* bixbyite In2O3 (Ia-3), aluminum replacing indium neighboring silicon replacing indium, charge +1, on the In site with 6 O at 2.18 Å and the In site with 6 O at 2.13 to 2.23 Å, atom: O with 1 Si at 1.69 Å and 2 In at 2.36 to 2.47 Å, 1.7 Å from the defect: r²SCAN ΔSCF (remark: such values missed their lab check) O 1s XPS chemical shift relative to the defect-free host 0.78 eV, initial-state contribution to the O 1s core-level shift relative to the perfect crystal 0.44 eV, core-hole screening component of the oxygen 1s XPS chemical shift vs. the defect-free crystal 0.34 eV
* amorphous oxide of In and Ga in the atomic ratio 1:1, O atom (of a hydroxyl; neighbours Ga at 2.13 Å (which has 5 O), In at 2.24 Å (5 O), In at 2.36 Å (6 O), In at 2.57 Å (6 O); H at 1.011 Å; 1.01 Å from the defect) at interstitial H (charge -1; as a hydroxyl; nearest metals Ga at 2.5 Å, In at 2.6 Å, In at 2.8 Å, In at 2.9 Å and In at 3.0 Å): r²SCAN (remark: not checked against measurements; a learned potential made the glass; metals trap two of the electrons, and in HSE06 such forms are almost never as stable as charge +1; includes a lasting rearrangement of the glass; without the cell's charged background, about 0.2 eV higher per unit of positive charge; with the core hole its sign may differ) O 1s XPS binding energy shift (initial-state approximation) referenced to the mean of all O sites in the defect-free film 0.24 eV, initial-state ΔBE(O 1s) vs. the same atom without the defect 0.57 eV
* TiN(111) ending in a complete oxygen layer at the would-be nitrogen sites, with every third O atom bonded to H, reaction O-H* + MoOF4 → O-MoF4(OH)*, 0.93 nm² surface unit cell: r²SCAN+rVV10 d_TS(H–O) of the bond formed in the reaction 1.22 Å, d_TS(Mo–O) of the bond formed in the reaction 2.31 Å, O–H separation at the saddle point for the bond that breaks 1.17 Å, lower bound on the imaginary frequency of the transition state 777 cm-1
* LiRhSn4 (I4/mcm), r2SCAN lattice parameters and atomic positions: r²SCAN a-axis ρ₀λ figure of merit in the constant-mean-free-path approximation 56.0 ×10⁻¹⁶ Ω m², product of bulk resistivity and electron mean free path for current along c, with constant mean free path 18.5 ×10⁻¹⁶ Ω m², ρ·λ (constant-MFP model, with ρ taken as 3/Tr σ) 33.4 ×10⁻¹⁶ Ω m²